First-principles data

r²SCAN+rVV10 run on clean Si(111)-(2×2) with adatoms, reaction BH3(g) → BH2* + H* (dissociative adsorption; BH2 goes to the Si rest atom and H to the Si adatom) at an adatom and the nearest rest atom (bare Si and bare Si), 1.54 nm² simulation cell finished: length of the new B-Si bond in the product = 1.98 Å, length of the new H-Si bond in the product = 1.50 Å